DFT results

[SCAN] tetragonal CaO6PbRu2 (I-42m, no. 121): net magnetization = 0.4 μ_B/atom